[r2SCAN+rVV10] TiO2 in non-crystalline form, reaction Ti-O + H2O → Ti-OH + H-O of one molecule with one Ti-O bond, product structure, from one representative bond of length 2.02 Å between the attacked Ti (bound to 6 O) and the departing O (bound to 3 Ti, at 101° and 138° to the bond) (remark: a learned potential made the glass; other bonds change too; the attacked bond doesn't fully break): Bader atomic charge Q of the attacked titanium centre = 2.35 e, AIM charge on the departing oxygen atom = -1.30 e, q_Bader(O of the molecule) = -1.25 e, transferred-H Bader charge = 0.64 e